Calculations on BaGa2TiO6 (R3m, #160) (ISPIN = 1) with r²SCAN yield an atomic volume of 12 Å^3/atom.